Computed values

formation of Ta(CH₃O)₄(HCHO) and HF from Ta(CH₃O)₅ and a free F atom via gas-phase abstraction
functional: ωB97X-D3(BJ)
q_Ta (Hirshfeld, product 1): 0.88 e
length of the new fluorine–hydrogen bond in the second reaction product: 0.93 Å
Mayer bond order of the new F-H bond in the second product: 0.97
Hirshfeld partial charge q(F) in the second product: -0.22 e